Calculations on a cobalt substitutional on aluminum (CoAl) in monoclinic NbAlO₄ with the study of a defect (r2SCAN, against HSE06's band edges) yield a defect formation energy for a midgap Fermi level, minimized over the allowed atomic chemical potentials of 0.43 eV.
Calculations on a zirconium substitutional on copper (ZrCu) in ZnCu₂GeTeS₃ (space group Cm) with the study of a defect (r2SCAN, against HSE06's band edges) yield a defect formation energy for a midgap Fermi level, minimized over the allowed atomic chemical potentials of 3.44 eV.
With the study of a defect (r2SCAN+rVV10, against HSE06's band edges), we obtain for an arsenic-on-indium antisite defect (AsIn) in ordered In₀.₈₇₅Al₀.₁₂₅As (space group F-43m) a defect formation energy for a midgap Fermi level, minimized over the allowed atomic chemical potentials of 1.04 eV.
Calculations on interstitial cadmium (Cdᵢ) in CdBeGe₂As₄ (space group I-4) with the study of a defect (r2SCAN, against HSE06's band edges) yield a defect formation energy for a midgap Fermi level, minimized over the allowed atomic chemical potentials of 2.94 eV and a midgap interstitial formation energy E_form relative to the elemental phase of 2.79 eV.
Calculations on Ir on Ti's site in Zr2TiO6 (space group P42/mnm) with the study of a defect (r2SCAN, against HSE06's band edges) yield a defect formation energy for a midgap Fermi level, minimized over the allowed atomic chemical potentials of 1.03 eV.
Calculations on interstitial titanium (Tiᵢ) in scheelite-type VScO₄ with the study of a defect (r2SCAN, against HSE06's band edges) yield a defect formation energy for a midgap Fermi level, minimized over the allowed atomic chemical potentials of 1.29 eV and a midgap interstitial formation energy E_form relative to the elemental phase of -4.26 eV.
With the study of a defect (r2SCAN, against HSE06's band edges), we obtain for interstitial hydrogen (Hᵢ) in IrN₂ (space group P2₁/c) a defect formation energy for a midgap Fermi level, minimized over the allowed atomic chemical potentials of 2.33 eV.
With the study of a defect (r2SCAN, against HSE06's band edges), we obtain for interstitial beryllium (Beᵢ) in HgAg₂SiTe₄ (space group I-42m) a defect formation energy for a midgap Fermi level, minimized over the allowed atomic chemical potentials of 1.56 eV and a midgap interstitial formation energy E_form relative to the elemental phase of 0.62 eV.
With the study of a defect (r2SCAN, against HSE06's band edges, with one trapped carrier's self-interaction removed), we obtain for interstitial lithium (Liᵢ) in Ta₃Bi₇O₁₈ (space group P1) a defect formation energy for a midgap Fermi level, minimized over the allowed atomic chemical potentials of 0.52 eV and a midgap interstitial formation energy E_form relative to the elemental phase of -2.01 eV.
Calculations on a zirconium substitutional on arsenic (ZrAs) in As₁₆S₁₇ (space group P1) with the study of a defect (r2SCAN+rVV10, against HSE06's band edges) yield a defect formation energy for a midgap Fermi level, minimized over the allowed atomic chemical potentials of 2.16 eV.
Calculations on interstitial sodium (Naᵢ) in In₇Te₁₀ (space group R32) with the study of a defect (r2SCAN+rVV10, against HSE06's band edges) yield a defect formation energy for a midgap Fermi level, minimized over the allowed atomic chemical potentials of -0.17 eV and a midgap interstitial formation energy E_form relative to the elemental phase of -1.86 eV.
Calculations on interstitial gold (Auᵢ) in Ta₇BiO₁₉ (space group P-6c2) with the study of a defect (r2SCAN, against HSE06's band edges) yield a defect formation energy for a midgap Fermi level, minimized over the allowed atomic chemical potentials of 2.01 eV and a gold interstitial defect formation energy relative to the pure element, with the Fermi level at midgap of 2.01 eV.